Calculated properties

At the RPBE level, atomic Cl adsorbed on bare cubic TaN(100), distorted (0.65 adsorbates per nm²) (remark: the thin slab distorts; the surface is metastable, as it has a lower form) shows a shortest bond from adsorbate Cl to surface Ta of 2.43 Å.